First-principles data

At the PBEsol level, MgSc2Se (R-3m) shows a Debye temperature from elastic constants of 342.1 K.

At the N12 level, As4BeSi2Zn (No. 82) shows a Debye temperature from elastic constants of 424.8 K.

According to PBEsol, AuB2Ir2Sc (No. 65) has a Debye temperature from elastic constants of 383.4 K.

According to HSE06, Ba2BrN2 (No. 15) has a Debye temperature from elastic constants of 221.8 K.

At the PBEsol level, NaLiSc2Se4 (I-4) shows a Debye temperature from elastic constants of 146.7 K.

At the PBEsol level, AlO6ScY2 (No. 148) shows a Debye temperature from elastic constants of 583.1 K.

According to vdW-DF-cx, CdLiNaSnTe4 (No. 82) has a Debye temperature from elastic constants of 111.6 K.

At the PBEsol level, ordered Mg0.5Cd0.5PtO3 (No. 146) shows a Debye temperature from elastic constants of 420.4 K.

According to HSE06, AsP2SeY4 (No. 10) has a Debye temperature from elastic constants of 399.6 K.

At the MACE-MPA-0 (machine-learned potential) level, ordered Ga0.5Al0.5As0.75Sb0.25 (No. 42) shows a Debye temperature from elastic constants of 293.3 K.

According to HSE06, Fr2SbIBr4 (I4mm) has a Debye temperature from elastic constants of 87.94 K.

At the PBEsol level, CrTa5 (No. 12) shows a Debye temperature from elastic constants of 260.7 K.

At the PBEsol level, NiZnGa (Imma) shows a Debye temperature from elastic constants of 377.8 K.

According to PET-MAD-S 1.6 (machine-learned potential), AgF4Rb3 (No. 71) has a Debye temperature from elastic constants of 156.2 K.

According to PBEsol, Ag2CuTe4V (No. 111) has a Debye temperature from elastic constants of 150.3 K.

At the PBEsol level, AsLaSSr (No. 160) shows a Debye temperature from elastic constants of 293.4 K.